Computed values

Task: estimate the r2SCAN meta-GGA result for In on Pd's site in amorphous Pd80Si20 (mean over sites) (remark: not checked against measurements; a learned potential made the glass; only 2 sites gave a value; sites were chosen for an easy hop of the host's atom).
Answer: binding energy of the solute–V_Pd pair at neighbouring sites (positive = bound) 0.19 eV